At the MACE-MPA-0 (machine-learned potential) level, a nitrogen-on-sulfur substitution (site 5 of 10) in Mo2NbS10Ta2 in No. 1 (1 in every 20 substituted) (remark: doubtful: it includes the strain energy of another functional's geometry) shows an energy of substitution of 1.35 eV.
At the GGA-PBEsol level, a zinc-on-copper substitution (next to 8 Cu and 4 Rh) in Cu5Rh2 in No. 2 (1 in every 20 substituted) shows an energy of substitution of -0.68 eV.